wurtzite AlN (P63mc), C on Al's site, charge 0, spin 1/2, about Cs symmetry, nucleus: Al with 4 N at 1.87 to 2.00 Å, 3.08 Å from the atom with the most spin, mean of 2 alike; HSE06 (remark: the sign means little, as η is near 1); aluminum-27 nuclear quadrupole coupling eQV_zz/h: 5.35 MHz; quadrupolar asymmetry parameter ηQ: 0.92
alpha-Al2O3 (No. 167), Cl-on-O substitution complexed with an Al-site vacancy, charge -1, spin 1/2, about C1 symmetry, nucleus: Al with 6 O at 1.76 to 2.08 Å, 1.95 Å from the atom with the most spin; HSE06; aluminum-27 nuclear quadrupole coupling eQV_zz/h: -5.54 MHz; quadrupolar asymmetry parameter ηQ: 0.62; Voronoi atomic spin population ρ: -0.006 electrons; local s-channel spin population (PAW-sphere projection): -0.002 electrons; p-projected spin magnetization within the atom's PAW sphere: -0.003 electrons; Nd↑ − Nd↓ in the atom's PAW sphere: -0.001 electrons